Calculated properties

Mn7IrO16 [Cmmm] | r²SCAN+U | bulk modulus 234 GPa
W2Cd2K2Te4Br3Cl3 [R3] | HSE06 with spin-orbit coupling | energy gap Eg from the HSE06 hybrid functional with spin–orbit interaction 1.04 eV | spin splitting at the top of the valence band with the HSE06 hybrid functional 641 meV | conduction-band-edge spin splitting calculated with HSE06 10 meV | valley splitting Δv of the valence band edge at the HSE06 level 641 meV | HSE06+SOC band gap indirectness (E_dir − Eg) 0.00 eV
AlRbSi7P2 [P2_1/m] | hybrid DFT (HSE06) | atomic volume 21.6 Å³/atom
(120)-oriented orthorhombic perovskite FeSmO3 surface | r²SCAN+U | specific surface energy 1.51 J/m2
BaRb2GeTe4 [P2_12_12_1] | r²SCAN+rVV10 | formation energy per atom -1.09 eV/atom
(01-15)-oriented Nb2B2C surface [R-3m] | DFT (r2SCAN) | specific surface energy 1.76 J/m2
Ru2NbTi [Fm-3m] | DFT (r2SCAN) | bulk modulus 240 GPa
SnBe3Te4 [Pm] | r²SCAN+rVV10 | atomic volume 25.5 Å³/atom